{"compound": "Rb₄HgF₆", "space_group": "R-3c", "method": "DFT-r2SCAN", "electric field gradient (EFG) Vzz at fluorine nuclei [×10²¹ V/m²]": 6.46, "ηQ(F)": 0.11}
{"compound": "RaGe₇P₁₂", "space_group": "R-3", "method": "DFT-r2SCAN", "electric field gradient (EFG) Vzz at radium nuclei [×10²¹ V/m²]": -8.02, "ηQ(Ra)": 0.00}
{"compound": "Zr₉Co₂P₄", "space_group": "P4/mbm", "method": "DFT-r2SCAN", "electric field gradient (EFG) Vzz at cobalt nuclei [×10²¹ V/m²]": -0.75, "ηQ(Co)": 0.41, "Co quadrupolar coupling constant CQ (absolute value) [MHz]": 7.66, "maximum cobalt nuclear quadrupole resonance (NQR) frequency [MHz]": 1.61, "electric field gradient (EFG) Vzz at phosphorus nuclei [×10²¹ V/m²]": 0.70, "ηQ(P)": 0.78}
{"compound": "Na₂PbPuS₄", "space_group": "P2/m", "method": "DFT-r2SCAN", "electric field gradient (EFG) Vzz at lead nuclei [×10²¹ V/m²]": 3.47, "ηQ(Pb)": 0.22}
{"compound": "Nb2V4Co3N3", "space_group": "C2/c", "method": "DFT-r2SCAN", "electric field gradient (EFG) Vzz at niobium nuclei [×10²¹ V/m²]": 2.47, "ηQ(Nb)": 0.37, "Nb quadrupolar coupling constant CQ (absolute value) [MHz]": 19.1, "maximum niobium nuclear quadrupole resonance (NQR) frequency [MHz]": 3.16}
{"compound": "MgZr₃Zn₄", "space_group": "I4/mmm", "method": "DFT-r2SCAN", "electric field gradient (EFG) Vzz at magnesium nuclei [×10²¹ V/m²]": 0.36, "ηQ(Mg)": 0.00, "Mg quadrupolar coupling constant CQ (absolute value) [MHz]": 1.73, "maximum magnesium nuclear quadrupole resonance (NQR) frequency [MHz]": 0.520, "electric field gradient (EFG) Vzz at zinc nuclei [×10²¹ V/m²]": 2.14, "ηQ(Zn)": 0.58}
{"compound": "BaIrPdGa2", "space_group": "P4/nmm", "method": "DFT-r2SCAN", "electric field gradient (EFG) Vzz at barium nuclei [×10²¹ V/m²]": -0.49, "ηQ(Ba)": 0.00, "Ba quadrupolar coupling constant CQ (absolute value) [MHz]": 2.82, "maximum barium nuclear quadrupole resonance (NQR) frequency [MHz]": 1.41, "electric field gradient (EFG) Vzz at palladium nuclei [×10²¹ V/m²]": 10.0, "ηQ(Pd)": 0.00}
{"compound": "Ca2MgSn2", "space_group": "P4/mbm", "method": "DFT-r2SCAN", "electric field gradient (EFG) Vzz at calcium nuclei [×10²¹ V/m²]": 1.56, "ηQ(Ca)": 0.03, "Ca quadrupolar coupling constant CQ (absolute value) [MHz]": 1.54, "maximum calcium nuclear quadrupole resonance (NQR) frequency [MHz]": 0.330, "electric field gradient (EFG) Vzz at magnesium nuclei [×10²¹ V/m²]": 1.52, "ηQ(Mg)": 0.00}
{"compound": "Ba₂ZnHfSe₅", "space_group": "Cmc2₁", "method": "r2SCAN+rVV10", "electric field gradient (EFG) Vzz at zinc nuclei [×10²¹ V/m²]": 7.27, "ηQ(Zn)": 0.38, "Zn quadrupolar coupling constant CQ (absolute value) [MHz]": 21.5, "maximum zinc nuclear quadrupole resonance (NQR) frequency [MHz]": 6.27, "electric field gradient (EFG) Vzz at hafnium nuclei [×10²¹ V/m²]": -15.9, "ηQ(Hf)": 0.41}
{"compound": "Zr₂CuSb", "space_group": "P2₁/m", "method": "DFT-r2SCAN", "electric field gradient (EFG) Vzz at copper nuclei [×10²¹ V/m²]": -2.61, "ηQ(Cu)": 0.69, "Cu quadrupolar coupling constant CQ (absolute value) [MHz]": 13.9, "maximum copper nuclear quadrupole resonance (NQR) frequency [MHz]": 7.46, "electric field gradient (EFG) Vzz at antimony nuclei [×10²¹ V/m²]": -2.80, "ηQ(Sb)": 0.31}
{"compound": "C₁₅H₉NO₃", "space_group": "P-1", "method": "r2SCAN+rVV10", "electric field gradient (EFG) Vzz at nitrogen nuclei [×10²¹ V/m²]": -6.22, "ηQ(N)": 0.10, "N quadrupolar coupling constant CQ (absolute value) [MHz]": 3.07, "maximum nitrogen nuclear quadrupole resonance (NQR) frequency [MHz]": 2.38}
{"compound": "Sr2YCu2AlO7", "space_group": "Ima2", "method": "r2SCAN+U", "electric field gradient (EFG) Vzz at copper nuclei [×10²¹ V/m²]": -10.3, "ηQ(Cu)": 0.06, "Cu quadrupolar coupling constant CQ (absolute value) [MHz]": 54.6, "maximum copper nuclear quadrupole resonance (NQR) frequency [MHz]": 27.3, "electric field gradient (EFG) Vzz at aluminum nuclei [×10²¹ V/m²]": -3.02, "ηQ(Al)": 0.18}